Computed values

HSE06 run on Si dangling bond back-bonded to two Si and one O near the interface of the HfO2/SiO2/Si(001) stack, 0.6 Å into the Si from interface 1, the upper (001) face of Si against SiO2, total charge 0, reaction: Si-H + NH3 → Si-NH2 + H2 (remark: one path at one site in one model; not checked against measurements) finished: forward activation energy = 1.43 eV, reverse energy barrier = 1.45 eV, reaction energy (negative = exothermic) = -0.02 eV
HSE06 run on O interstitial in an amorphous Ga-Zn mixed oxide (Ga:Zn = 2:1 by moles of metal), at a site where it rests at charge 0 as a peroxide ion, with O bonded to Ga at 1.89 Å, Ga at 2.00 Å, Zn at 2.45 Å, and O bonded to Zn at 1.97 Å, Ga at 2.07 Å (remark: a learned potential made the glass; not checked against measurements, and a related check on crystals missed; a single hole may be bound too weakly; one site in one model) finished: effective correlation energy U_eff = -0.97 eV
PBEsol run on single Cu adatom on Cu(100) with 25% of the surface-layer atoms replaced by Ge (remark: not checked against measurements; the added element's arrangement is assumed) finished: ΔE_hop, easy direction = 0.626 eV, E_exch, barrier for swapping with a top-layer atom = 0.360 eV
HSE06-D3(BJ)//r²SCAN+rVV10 run on a-Al2O3 slab with 7.2 surface OH per nm², reaction [C4H9O3P]H* + HfCl4 → [C4H9O3P]HfCl3* + HCl at a full inhibitor layer of butylphosphonic acid (bound by BuPO3H2 + OH* → PC4H10O3* + H2O; 5.4 per nm²), less one molecule per cell,, 1.11 nm² cell (remark: not checked against measurements; a chelated product may be lower; one patch of a glass that a learned potential made; the reference layer relaxed to a lower form; the slab has a lower form) finished: reaction energy from the separated reactants to the adsorbed products = -0.31 eV, ΔE_r for non-interacting reactants going to non-interacting products = -0.25 eV
r²SCAN + Boltzmann transport run on Re3N (space group P-6m2, #187) (remark: this method missed its lab check) finished: a-axis phonon-limited resistivity at 673 K = 41.9 μΩ-cm, ρ_ph along the c axis at 673 K = 27.5 μΩ-cm, ρ_ph,avg at 673 K (average over directions) = 35.7 μΩ-cm
HSE06 run on wurtzite GaN, N_i–N_i center, charge +1, spin 1/2, about C1 symmetry, nucleus: Ga with 4 N at 1.93 to 1.94 Å, 2.72 Å from the atom with the most spin finished: nuclear quadrupole coupling constant (NQCC) of gallium-69 = 16.0 MHz, electric field gradient asymmetry parameter = 0.61, ∫(ρ↑ − ρ↓) dV over the atom's Voronoi cell = 0.006 electrons, atomic s spin population ρ_s (PAW sphere) = 0.003 electrons, p-projected spin magnetization within the atom's PAW sphere = 0.004 electrons, N_d↑ − N_d↓ in the atom's PAW sphere = 0.002 electrons
RPBE//rev-vdW-DF2 run on adsorbed CH3 on the Si/Ti-terminated (0001) surface of Ti5Si3, 1.44 nm² cell (remark: not checked against measurements; the surface itself rearranges; its magnetic state may differ from rev-vdW-DF2's) finished: average chemisorption or physisorption energy per adsorbate at 11.8 per nm², negative if bound = -0.80 eV
HSE06 run on m-HfO2, Ti_Hf defect, in its lowest form at each charge (remark: the supercell may bias an open shell's anisotropy; not checked against measurements) finished: (+1/0) charge transition level above the VBM at -1.5% hydrostatic volume change = 0.331 eV, (+1/0) charge transition level above the VBM at +1.5% hydrostatic volume change = 0.329 eV, Fermi level above E_V at which the stable charge state changes between +1 and 0, with -2% biaxial strain in the (001) plane = 0.328 eV, Fermi level above E_V at which the stable charge state changes between +1 and 0, with +2% biaxial strain in the (001) plane = 0.354 eV, Fermi level above E_V at which the stable charge state changes between +1 and 0, at -1% strain under uniaxial stress along [100] = 0.335 eV, Fermi level above E_V at which the stable charge state changes between +1 and 0, at +1% strain under uniaxial stress along [100] = 0.313 eV
transition-state theory with Eckart tunneling on PBE0-D3(BJ)//ωB97X-D3(BJ) run on gas-phase protolysis Si(CH3)3(N(CH3)2) + CH3OH → Si(CH3)3(OCH3) + HN(CH3)2 (remark: the same calculation in ωB97M-V missed its lab check on rates) finished: log₁₀ of the second-order rate constant (cm³ molecule⁻¹ s⁻¹) in the infinite-pressure limit at 100 °C = -25.1, log₁₀ of the second-order rate constant (cm³ molecule⁻¹ s⁻¹) in the infinite-pressure limit at 200 °C = -22.9, log₁₀ of the second-order rate constant (cm³ molecule⁻¹ s⁻¹) in the infinite-pressure limit at 300 °C = -21.5, log₁₀ of the second-order rate constant (cm³ molecule⁻¹ s⁻¹) in the infinite-pressure limit at 400 °C = -20.5
r²SCAN-D4//ωB97X-D3(BJ) run on gas-phase ion-pair formation e⁻ + Zr(OEt)3 → Zr(OEt)2⁺ + OEt⁻ + e⁻ (remark: not checked against measurements) finished: thermochemical threshold E_th(0 K) = 9.06 eV
DD-PBE0 on HSE06 geometries run on HfZrO4 (space group Pc, #7), N_i defect, polar orthorhombic phase, Hf and Zr in alternate (001) planes, charge -2, spin 1/2, about C1 symmetry, nucleus: Zr with 7 O at 2.08 to 2.49 Å and 1 N at 2.27 Å, 2.27 Å from the atom with the most spin (remark: this charge is never the stable one; the isotropic part is numerically unsure by about 3 MHz; the isotropic part lacks core polarization) finished: isotropic hyperfine parameter a for zirconium-91 = 9.82 MHz
r²SCAN+rVV10 run on Be and Sn co-doped wurtzite AlN (8.33% and 8.33% of cation sites, respectively), stress-free, one quasi-random Al40Be4Sn4N48 cell (remark: not checked against measurements) finished: unit-cell dimension a = 3.119 angstrom, cell parameter c = 4.991 angstrom
HSE06 on r²SCAN geometries run on amorphous In-Ga-Zn-O (In:Ga:Zn = 3:1:2), In atom (neighbours O at 2.05, 2.08, 2.20 and 2.29 Å; nearest metal In at 3.23 Å; 1.92 Å from the defect) with the most spin in its sphere at an O vacancy (charge +1; the missing O was bonded to 2 In and 1 Ga; nearest metals In at 1.9 Å, In at 2.1 Å, Ga at 2.3 Å, In at 3.3 Å and In at 3.7 Å) (remark: not checked against measurements; a learned potential made the glass; it may ionize in a larger cell; this method's Ga and In couplings were 30 to 70% too small in two measured radicals; the isotropic part lacks core polarization; this form is never the stable one in HSE06) finished: ¹¹⁵In hyperfine tensor average (A_xx + A_yy + A_zz)/3 = 1761 MHz, weakest principal hyperfine coupling to the indium-115 nucleus = 1692 MHz, principal value of A(¹¹⁵In) with the second-largest magnitude = 1695 MHz, largest-magnitude eigenvalue of the In-115 hyperfine matrix = 1898 MHz
a mean-field microkinetic model on r²SCAN+rVV10//rev-vdW-DF2 (worse than guessing on published processes) run on thermal ALD of Al3Ti on Al-terminated Al3Ti(110) from Ti(N(CH3)2)3Cp, then Al(N(CH3)2)3, then H2, doses: 10 Pa for 2 s then 100 Pa for 10 s then 100 Pa for 10 s, with 5 s purges (remark: this model missed its lab check; the model has no sink for the precursor's carbon, so any that stays limits growth; saturation is unsure, as dense layers rebuild the surface; no growth of Al3Ti, with solid AlN favoured; that may be false, as this functional puts deposition too far uphill; not yet steady) finished: net growth per cycle (GPC) of Al at 200 °C = 0.19 atoms/nm², net growth per cycle (GPC) of Ti at 200 °C = 0.00 atoms/nm²
LAK on r²SCAN geometries run on Tl-doped Si (Fd-3m, 3.12 at.% substitutional Tl, 1.5×10²¹ cm⁻³), periodic array of neutral dopants, at the undoped r2SCAN lattice, no spin-orbit coupling (remark: not checked against measurements) finished: Fermi energy measured down from the top of the valence band in the dopant-free host with as many holes and a uniform neutralizing background = 0.390 eV
r²SCAN-D4/SMD//B3LYP-D4 with 12 explicit outer waters run on reaction [Co(H2O)6]²⁺ + H2NSO3⁻ ⇌ [Co(H2NSO3)(H2O)5]⁺ + H2O in aqueous solution, ligand, in any protonation state: sulfamate (remark: the same calculation in ωB97M-V/SMD missed its lab check; the method's mean absolute error on like measurements is 1.9 log units) finished: lg K for complex formation at 25 °C = 3.7